the second transition state in the aqueous cleavage of the Zn-O bond of Zn(OH)(H2O)2-OZn(OH)(H2O)2 (a cluster model of an oxide of In, Ga, Zn or Sn, such as IGZO or ITO) by Cl⁻ (3 further explicit waters, etchant at 1 mol/L, a path on which the metal first binds the new group; at this point: Zn-O breaks and H transfer) was studied in ωB97M-V/SMD//B3LYP-D4, where its IAO charge on the central Zn atom equals 1.50 e and its net atomic charge of the leaving O from IAO population analysis equals -1.09 e.

the fourth transition state in the aqueous cleavage of the Zn-O bond of Zn(OH)(H2O)2-OGa(OH)2(H2O) (a cluster model of an oxide of In, Ga, Zn or Sn, such as IGZO or ITO) by oxalic acid (3 further explicit waters, etchant at 1 mol/L, a path on which the metal first binds the new group; at this point: Zn-O breaks) was studied in ωB97M-V/SMD//B3LYP-D4, where its IAO charge on the central Zn atom equals 1.57 e and its net atomic charge of the leaving O from IAO population analysis equals -0.91 e.

the transition state in the aqueous cleavage of the Zn-O bond of Zn(OH)(H2O)2-OGa(OH)2(H2O) (a cluster model of an oxide of In, Ga, Zn or Sn, such as IGZO or ITO) by OH⁻ (3 further explicit waters, etchant at 1 mol/L, hydrolysis; at this point: Zn-O breaks) was studied in ωB97M-V/SMD//B3LYP-D4, where its IAO charge on the central Zn atom equals 1.54 e and its net atomic charge of the leaving O from IAO population analysis equals -0.96 e.